First-principles data

According to HSE06@PBE, a (0001)-oriented slab of silicon nitride (about 7 Å thick, with Sb for the outermost N) has a theoretical direct band gap of 2.396 eV.
According to DFT-PBEsol, the (001) surface of InCl (space group Cmcm) (6.7 Å film) has an ionization energy of 5.16 eV.
At the DFT-r2SCAN level, NaYSeS (space group No. 8) shows a static k value of 12.7.
According to PET-OMat-S (machine-learned potential), the (10-10) surface plane of CrMnSe2 (chromium manganese selenide) (space group No. 164) (6.6 Å film) (remark: not the ground state) has an E_surf of 0.39 J m-2.
According to DFT-PBEsol, neutral Xe in an interstitial position (Xe_{i}) in BeCd3Zn2S6 (beryllium cadmium zinc sulfide) (space group No. 156) (36-atom cell, from the pure elements) has a formation energy E_f of 4.40 eV.
According to DFT-PBEsol, niobium metal(110) (space group No. 229) (13.9 Å film) has a nearest-neighbor distance averaged over all atoms of 2.775 Å, a vertical distance between the film's topmost and bottommost nuclei of 11.36 Å and a minimum nearest-neighbour distance of 2.757 Å.
According to PBE+D3(BJ), In substituting for Sn (site 2 of 2) in Zr2Sn2S7Se (space group P3m1) (1 in 6) (remark: doubtful: the moment doesn't fit the electron count, so bands are partly filled on this k-mesh) has a theoretical widest DOS gap near the Fermi level E_F of 0.486 eV and a theoretical ε(lowest unoccupied) − ε(highest occupied) of 0.000 eV.
At the DFT (LDA) level, a neutral S vacancy in 2H-MoS2 (space group P63/mmc) (under +2.4% of biaxial strain in the (0001) plane, 24-atom cell, Mo-rich) (remark: doubtful: it includes the strain energy of another functional's geometry) shows a formation energy E_f of 2.03 eV.
At the DFT (LDA) level, m-zirconium dioxide(010) (5.2 Å film) (remark: doubtful: the cell's symmetry or starting geometry may have kept it from a lower structure) shows an ionization energy of 4.02 eV.
According to DFT (LDA), the La-Ce-Ir compound LaCe2Ir9 (space group No. 160) has an E_form of -0.52 eV per atom.
According to MEAM (force field), CoCu (space group P-3m1) has a V/N of 11.5 A^3/atom.
According to DFT-PBEsol, a neutral O vacancy (next to 2 Al) in InGa2AlO6 (space group Cm) (30-atom cell, from the pure elements) (remark: doubtful: it includes the strain energy of another functional's geometry) has a formation energy E_f of 5.54 eV.